Crystal; Symmetry; Case; Method; Remark; Result; experiment
Mn₂ZnS₃(001); Immm, orthorhombic; 10.7-Å-thick slab; HSE03; not the ground state; net moment 1.67 μB/atom; -
Ti3Nb3Al2C4; P-3m1; Hf substituting for Ti (6-fold site), 16.7% Hf; DFT-PBEsol; -; "lattice constant a 3.102 Å; lattice constant c 18.73 Å; mean distance from the doped site to its 6 nearest neighbours 2.277 Å; change in volume per atom 1.645 %"; -
Cu; Fm-3m; Au substituting for Cu, 1 in 27; DFT-PBE; -; density of states within about 0.4 eV of the Fermi level 0.284 states/eV per atom; -
CdI2-type MgI2; P-3m1; sheet, 1 layer; GLLB-SC; -; mean electron mass 0.39 m_e; -
InAlSbBi; R3m, rhombohedral; -; DFT-PBE; -; volume 34.9 Å³/atom; -
zinc blende AlN(110); -; 10.8-Å-thick slab; DFT-r2SCAN; -; electron affinity 2.63 eV; AlN (P63mc): electron affinity = 1.9 eV
In₂Ga₃N₂As₃(100); Imm2, orthorhombic; 5.8-Å-thick slab; DFT (LDA); -; work function 4.76 eV; -
Bi₃SbAs₂Se₃Te₆; -; 2D form; revTPSS; doubtful; ionization energy 5.52 eV; -
Y₂ScInN₄; C2/m, monoclinic; neutral Cu in an interstitial position, 32-site supercell, all Δμ = 0 relative to the elemental phases; DFT-PBE; doubtful: it includes the strain energy of another functional's geometry; defect formation energy 4.60 eV; -
Sn₂PtSSe₅; Cm, monoclinic; 2D form, 1-layer slab; PBE+D3(BJ); -; calculated band gap 1.45 eV; -
K₂HCl; R-3m, rhombohedral; -; LAK; -; "calculated widest gap near the Fermi level 4.102 eV; calculated gap between filled and empty levels 4.102 eV"; -
TiPdAlAs(100); Pmn2₁, orthorhombic; 9.0-Å-thick slab; DFT (LDA); -; density of states within about 0.2 eV of the Fermi level 0.780 states/eV per atom; -
CdO(110); Fm-3m, cubic; 20.3-Å-thick slab; LDA (VWN); doubtful: it includes the strain energy of another functional's geometry; surface energy 1.52 J/m2; CdO (Fm-3m): mean surface energy = 0.5 J/m² (rough surface enthalpy from heat of dissolution of powder, heat of solution calorimetry)
hexagonal ZnSe(10-10); -; 6.9-Å-thick slab; DFT-PBE; -; ionization energy 5.67 eV; ZnSe (phase not stated): ionisation energy = 6.82 eV (photothreshold)
ZrTiGe₂Si₂(100); C2, monoclinic; 4.4-Å-thick slab; DFT-PBEsol; -; work function 4.16 eV; -
Sb2S3; C2/m; sheet, 2 layers; PBE+D3(BJ); -; "mean distance to the nearest neighbour 2.509 Å; height between the outermost atoms 15.62 Å; mean spacing of the layers 9.009 Å"; -
ZnCdSe2; P3m1; Ga substituting for Zn (site 1 of 2), 1 in 8; DFT-r2SCAN; -; "lattice constant a 4.183 Å; lattice constant c 13.78 Å; mean distance from the doped site to its 4 nearest neighbours 2.576 Å; change in volume per atom 1.259 %"; -
Al5GaP2As4; Cm; -; DFT-PBEsol; -; volume 22.0 Å³/atom; -
Sc2AlGaN4; Cm; -; DFT-PBE; -; "hole mass (harmonic mean over directions) 0.424 m_e; shear modulus (Hill average) 122.8 GPa; Young's modulus (Hill average) 305.3 GPa; highest zone-centre vibration of the computed cell 669.6 cm⁻¹; energy of mixing from ScAlN2 and ScGaN2 in the C2/m structure 2.995 meV/atom; Poisson's ratio (Hill average) 0.243"; -
Zn₅S₂Te₃; Cm, monoclinic; neutral vacant Zn site (site 2 of 5), 30-atom supercell; DFT-r2SCAN; doubtful; "net spin moment of the cell 0.240 μB; largest spin moment on one atom 0.038 μB"; -
MoRuNi(001); C2/m, monoclinic; 12.0-Å-thick slab; DFT-r2SCAN; -; density of states within about 0.2 eV of the Fermi level 1.031 states/eV per atom; -
FeBr₂; -; Cu at the Fe position in a sheet, x_Cu = 14.3%; DFT-PBEsol; -; "height between the outermost atoms 3.021 Å; mean distance from the doped site to its 6 nearest neighbours 2.590 Å; change in area per atom 0.981 %"; -
Ga₂SeS; P-6m2, hexagonal; -; r²SCAN+D3(BJ); -; "lattice constant a 3.665 Å; lattice constant c 15.80 Å"; -
ZrWC₂; P-6m2, hexagonal; -; DFT-PBEsol; -; "lattice constant a 3.038 Å; lattice constant c 5.783 Å"; -
InGa5As3Sb3; P3m1; Se substituting for Sb (site 2 of 3), 1 in 9; DFT (LDA); doubtful; substitution energy -0.18 eV; -
Ag₂PdO₂(010); Immm, orthorhombic; 9.1-Å-thick slab; DFT (LDA); -; calculated band gap 0.00 eV; -
Na2Bi2S3Te; Cm; (010) surface, 10.4 Å film; DFT-PBE; -; calculated band gap 0.95 eV; -
L12 TaCo3; Pm-3m; (111) surface, 6.2 Å film; LDA (VWN); -; calculated band gap 0.00 eV; -
alpha-ThSi2-type LaSi2; I41/amd; (100) surface, 6.4 Å film; DFT-PBEsol; -; "mean distance to the nearest neighbour 2.584 Å; distance between the film's outermost nuclei 4.335 Å; shortest distance between two atoms 2.338 Å"; -
3R-WS₂; -; 2D form, 1-layer slab; rev-vdW-DF2; -; mean electron mass 0.32 m_e; -
InAlAs₂; P1, triclinic; neutral vacant In site (site 2 of 3), 24-atom supercell; DFT-HSE06; doubtful; "net spin moment of the cell 0.500 μB; largest spin moment on one atom 0.177 μB"; -
SeS₂; C2, monoclinic; neutral Li in an interstitial position, 24-atom supercell; PBE+D3(BJ); -; "net spin moment of the cell 1 μB; largest spin moment on one atom 0.194 μB"; -